- anti-CdI2-type dititanium oxide: r2SCAN meta-GGA thermal expansion at 300 K (a) 7.5 ppm/K, thermal expansion at 300 K (b) 7.5 ppm/K, thermal expansion at 300 K (c) 8.2 ppm/K